Computed values

With r²SCAN with hybrid band edges, we obtain for the a-La0.6Tm0.4O1.5/4H-SiC insulator-semiconductor interface (remark: a learned potential made the glass; 4f levels left out) a hole barrier of 2.111 eV.
With r²SCAN with HSE06 band edges, we obtain for the AlGaN2 (0001)–Zr5Si3 interface (remark: this method failed its lab check) an electron barrier of 1.05 eV and a hole barrier of 3.14 eV.
Calculations on Fd-3m C(100) on Fm-3m Ir(100), which rearranged with r²SCAN+rVV10 (remark: an idealized interface; this method failed its lab check) yield an inverse interface capacitance with frozen ions of -1.9 m²/F and an added equivalent oxide thickness with frozen ions of -0.6 Å.
With r²SCAN with HSE06 band edges, we obtain for Ni2Si on Ga2AsP(001) (remark: this method failed a lab check: a barrier's change between two contacts on one III–V crystal; this method failed a lab check: a barrier's change between two nitrides or other such compounds on Si or Ge) an electron barrier of 1.15 eV and a hole barrier of 0.65 eV.
With r²SCAN+rVV10, we obtain for Pm-3m ScF3 (110) on a R-3m Sb2Te2Se (0001) substrate a work of separation of 0.15 J/m², a shortest distance across of 3.03 Å and an interface dipole of 0.79 eV.
Calculations on the Al0.75In0.25As–Al0.125In0.875P heterointerface, pseudomorphic on GaAs0.875Sb0.125(001) with HSE06 + spin-orbit coupling yield an electron barrier from the first layer into the second of -0.282 eV, a hole barrier from the first layer into the second of 0.106 eV, a theoretical first layer's gap of 1.880 eV and a theoretical second layer's gap of 1.703 eV.
With r2SCAN, we obtain for the c-BN (001)–MgAg interface an interface energy of 3.66 J/m².
With a dielectric-dependent hybrid + spin-orbit coupling, we obtain for the LaLu0.75Al0.25O3–LaSc0.5Ga0.5O3 heterointerface, pseudomorphic on LaSc0.5Ga0.5O3(001) (remark: this method failed a lab check: barrier for electrons) an electron barrier from the first layer into the second of -0.357 eV.